formula	symmetry	functional	remark	ΔH_mix relative to Ba₃Zr₂PbO₉ (P-3m1) and Sr₃Zr₂PbO₉ (P-3m1) [meV atom⁻¹]
Ba₂SrZr₂PbO₉	P-3m1, #164	SCAN	doubtful: the cell and its end members may not have kept one structure	-0.224